Simulation summary

indium gallium aluminum antimonide InGaAl3Sb5 (space group Imm2, no. 44) | DFT-HSE06 (remark: without LO-TO splitting) | top zone-centre optical mode 337 cm⁻¹